Calculated properties

Compound  Symmetry  System  Method  Remark  Result
β-Si₃N₄  -  complex of an oxygen substitutional on nitrogen and the oxygen interstitial  HSE06  -  binding energy (O_N• + Oᵢ′ → (O_N-Oᵢ)×, energy released on pairing) 2.23 eV
tetragonal YbSe₂  P4/nmm  (100) face, top layer half a layer of YbSe₂, then YbSe₂  r2SCAN  -  vacuum work function 4.64 eV
tetragonal Al₂NiCo  P4/mmm  (001) face, top layer Al, then Co  r2SCAN  -  vacuum work function 3.51 eV
Cu2ZnSnSeS3  P1  Mg on Cu's site, site 1a at 0.21 0.74 0.47  HSE06  -  (0/+1) defect level above the top of the valence band 1.14 eV; (0/+1) defect level below the bottom of the conduction band 0.01 eV
L10 CoPt  P4/mmm  dilute Al solute  r2SCAN  it replaces Co; with a chemical potential of -0.1 eV for the replaced atom  solution energy E_sol (elemental solute reference) -2.12 eV
orthorhombic BaFe₃P₃O₁₂  Imma  -  r2SCAN+U  -  heat of formation -2.45 eV atom⁻¹
InAl7N8  Cm  interstitial H  DD-RSH-CAM  -  (−1/+1) defect level above the top of the valence band 3.86 eV; (−1/+1) defect level below the bottom of the conduction band 1.42 eV
monoclinic CoBF₅  C2/c  (110) face, top layer F, then BF  r2SCAN+U  -  shift of the outer F atoms toward the vacuum, relative to the slab midplane -0.01 angstrom
MgZr2Ti  P4/mmm  (101) surface, ending in Zr over Mg  r2SCAN  -  vacuum work function 3.56 eV
triclinic AlInCu₂SeS₃  P1  (010) face, top layer Cu, then S, from the bulk band edges  r2SCAN  -  E_vac − E_VBM 5.35 eV
monoclinic FeSeO₃F  P2₁/c  (010) face, top layer F (out of O₂F), then half a layer of Fe, Se, O, O₂F, 2 O (out of O₂F) and O, from the bulk band edges  HSE06  -  electron affinity (EA) 5.46 eV
trigonal CdMgSe₂  P3m1  magnesium vacancy, in the growth that favours it most  r2SCAN+rVV10 with HSE06 band edges  -  formation energy in the +3 charge state with the Fermi level at the valence band maximum 1.86 eV; formation energy in the +2 charge state with the Fermi level at the valence band maximum 1.46 eV; formation energy in the +1 charge state with the Fermi level at the valence band maximum 2.55 eV; formation energy in the 0 charge state with the Fermi level at the valence band maximum 2.83 eV; formation energy in the -1 charge state with the Fermi level at the valence band maximum 2.92 eV; formation energy in the -2 charge state with the Fermi level at the valence band maximum 4.26 eV
corundum (Al₂O₃)  -  complex of a nitrogen substitutional on oxygen and an aluminum vacancy  HSE06  N_O–v_Al can rearrange into a lower defect  total magnetic moment in charge state +4 0 μ_B; total magnetic moment in charge state 0 2 μ_B; total magnetic moment in charge state -1 1 μ_B; total magnetic moment in charge state -3 1 μ_B
Sc5Hf3N8  R-3m  (10-11) surface, ending in half a plane of Sc2Hf2 over 4 N  r2SCAN  -  averaged surface energy E_surf 3.32 J/m2; mean tensile surface stress τ (in-plane average) -0.4 N/m
monoclinic Sr₅Si₂N₆  C2/c  (111̄) face, top layer Sr, then N, from the bulk band edges  HSE06  -  E_vac − E_VBM 2.34 eV
triclinic Ag₂Te₄O₁₁  P1̄  (100) face, top layer O (out of AgTeO₄), then half a layer of Ag₂Te₂, O, O, AgTeO₃ (out of AgTeO₄) and 3 O, from the bulk band edges  HSE06  -  E_vac − E_VBM 6.93 eV